Simulation summary

* CH2CHCCH adsorbed on Si-terminated hexagonal MoSi2(10-11): rev-vdW-DF2 shortest bond from adsorbate C to surface Si 1.88 Å, shortest bond from adsorbate C to surface Mo 2.30 Å, C-H bond length within the adsorbate 1.10 Å, longest C-C bond length within the adsorbate 1.52 Å
* CH$_2$CHC adsorbed on the Ni/Si-terminated NiSi(111) surface: rev-vdW-DF2 shortest bond from adsorbate C to surface Si 1.86 Å, shortest bond from adsorbate C to surface Ni 2.12 Å, C-C bond length within the adsorbate 1.53 Å, C-H bond length within the adsorbate 1.10 Å
* adsorbed CH$_2$CHC on Si–Ti-terminated C54-TiSi$_2$(131) (lattice constants ordered a < b < c): rev-vdW-DF2 shortest bond from adsorbate C to surface Si 1.86 Å, shortest bond from adsorbate C to surface Ti 2.06 Å, longest C-C bond length within the adsorbate 1.42 Å, longest C-H bond length within the adsorbate 1.10 Å